Calculated properties

Pd₂GeSi(100) in Pmn2₁, No. 31 (3.4 Å film) was studied in GGA-PBE, where its density of electronic states g(E) within roughly 0.2 eV on either side of the Fermi level equals 0.427 states/eV per atom.